DFT results

## amorphous Al<sub>2</sub>O<sub>3</sub> with an amorphous ZrO<sub>2</sub> overlayer, O atom (bonded to 4 Al at 1.85 to 1.91 Å; 4.5 Å from the defect's centre; 3.5 Å into the amorphous Al2O3 from the interface) at an O vacancy (charge +2; 5.2 Å into the amorphous Al2O3 from the interface) in a stack
PBEsol ΔSCF on HSE06 geometries results
remark: atoms' shifts narrowly missed their lab check; one small model of the interface; includes a wider rearrangement of the stack; includes this model's interface dipole
O 1s core-electron binding energy shift (ΔCEBE), zeroed at the interior average of the amorphous ZrO<sub>2</sub> film without the defect: 2.67 eV
initial-state part of ΔE<sub>B</sub>(O 1s) w.r.t. the mean E<sub>B</sub> of interior sites in amorphous ZrO<sub>2</sub> with the defect absent: 1.45 eV
core-hole relaxation contribution to the O 1s chemical shift vs. the defect-free a-ZrO<sub>2</sub> interior average: 1.22 eV

## hydroxyl-terminated α-Al<sub>2</sub>O<sub>3</sub>(0001) at a bridging OH coverage of 15.3 nm⁻², O atom (in a molecule with no bond to the surface; bonded to C; accepting 3 H bonds from O) of intact adsorbed hexafluoroacetylacetone (enol), adsorbed at an areal density of 0.73/nm²
PBEsol ΔSCF on r2SCAN+rVV10 geometries results
remark: its lab check passed, but had no case like this; at best metastable, as a reacted form is lower; less sure, as electrons probably drifted into a level that the hole pulls down; a charge-transfer final state, so the main line may lie higher
binding energy E<sub>b</sub> of the oxygen 1s level with respect to the vacuum level of the surface without adsorbates (calibrated to one measured line): 537.30 eV
ΔBE(O 1s) vs. the substrate peak: 2.96 eV

## gas-phase reaction Co(vtms)(CO)2(NO) → Co(vtms)(CO)(NO) + CO, vtms: vinyltrimethylsilane
a collision-limit estimate on PBE0-D3(BJ) results
remark: not checked against measurements; the functionals disagree widely
log10 of an upper bound on the high-pressure rate constant in s⁻¹ at 200 °C: 7.1
log10 of an upper bound on the high-pressure rate constant in s⁻¹ at 300 °C: 9.0
log10 of an upper bound on the high-pressure rate constant in s⁻¹ at 400 °C: 10.4

## (001)-oriented polar orthorhombic Hf<sub>0.5</sub>Zr<sub>0.5</sub>O<sub>2</sub> (space group Pca2_1) between short-circuited (110)-oriented molybdenum electrodes, 8 cation planes thick, ordered alloy, bcc Mo strained to fit the film, abrupt single-domain model, polarization counted from cubic fluorite, with Nb in place of all the outermost cations and 1/2 O added for each outermost cation at its top interface, polarized toward the top interface
RPBE on r2SCAN+rVV10 geometries results
remark: the same calculation in HSE06 missed its lab check
φ<sub>Bn</sub> at the interface where P points from the electrode into the film: 1.48 eV
electron barrier height for polarization directed toward the interface: 1.46 eV
hole barrier height for polarization directed away from the interface: 2.67 eV
E<sub>F</sub> − E<sub>V</sub> at the interface that the polarisation points towards: 2.68 eV

## aqueous species RuF₄(H₂O)₂⁻, S = 1/2 state in an octahedral environment
ωB97M-V/SMD//B3LYP-D4 with 12 explicit outer waters results
sum of IAO charges on the outer-shell water molecules: -0.08 e

## pristine ruthenium (0001) substrate, C atom (bonded to 3 H and O) of intact adsorbed SiMe3(OMe), adsorbed at an areal density of 0.99/nm²
r2SCAN+rVV10 results
length of the shortest carbon–hydrogen bond: 1.09 angstrom
distance from C to its farthest bonded H neighbor: 1.10 angstrom
C–O bond length: 1.44 angstrom
z − z(top heavy atom of the adsorbate-free surface): 2.8 angstrom

## diamond cubic Si in Fd-3m, thallium substitutional (Tl<sub>Si</sub>), defect charge -1, concentration 1e20 cm⁻³, carrier-phonon scattering not included
r2SCAN + T-matrix and Boltzmann transport results
remark: this method missed its lab check on dopants that give free carriers
average rate of phonon scattering by defects at 1 THz: 2.1 ns⁻¹
average rate of phonon scattering by defects at 1.5 THz: 58 ns⁻¹
average rate of phonon scattering by defects at 2 THz: 540 ns⁻¹
average rate of phonon scattering by defects at 3 THz: 37 ns⁻¹
average rate of phonon scattering by defects at 4 THz: 82 ns⁻¹
average rate of phonon scattering by defects at 6 THz: 100 ns⁻¹

## single Ru atom on suspended h-BN monolayer with a tetravacancy centred on one N whose 6 edge atoms are each terminated by one H
r2SCAN+rVV10 results
remark: this method missed its lab check
transition-state energy for penetration relative to the free atom: -0.03 eV
saddle-point energy for Ru permeation through the sheet, relative to bulk Ru: 6.64 eV
relative energy of the pass-through transition state (zero: adatom on pristine sheet): 0.85 eV

## H-covered diamond(001)-2×1, reaction H* + H* → H2(g) (recombinative desorption) at the two atoms of one dimer (C-H and C-H), 1.01 nm² supercell
RPBE//r2SCAN+rVV10 results
remark: not checked against measurements
ΔE<sub>rxn</sub> (separated products): 3.36 eV
reaction energy to the adsorbed products, before desorption: 3.37 eV
E<sub>des</sub> (product): -0.01 eV

## clean (110) surface of tungsten, reaction Mo(NtBu)2(NMe2)2 → Mo(NtBu)2(NMe2)* + NMe2* (Mo(NtBu)2(NMe2)2 = bis(tert-butylimido)bis(dimethylamido)molybdenum) at a full inhibitor layer of aniline (bound by aniline → C6H6N* + ½ H2; 2.0 per nm²), less one molecule per cell,, surface cell area 1.48 nm²
rev-vdW-DF2//r2SCAN+rVV10 results
remark: not checked against measurements
TS energy relative to separated reactants: -1.61 eV
activation barrier from the adsorbed state: 0.44 eV
TS energy on the inhibited surface relative to that on the uninhibited surface, each at its best site: 3.14 eV
reaction energy to the adsorbed products, relative to the separated reactants: -2.67 eV

## Pd in Fm-3m, intrinsic stacking fault on (111), under 2% compressive biaxial strain in the plane
RPBE on r2SCAN geometries results
remark: not checked against measurements
fault energy per unit area: 111 mJ/m²

## an isolated pair of neutral F and Co atoms, lowest electronic state found, head-on collision, by centre-of-mass energy
scalar-relativistic LDA results
remark: not checked against measurements
apsis of the collision at 1000 eV: 0.3926 angstrom
apsis of the collision at 3000 eV: 0.2483 angstrom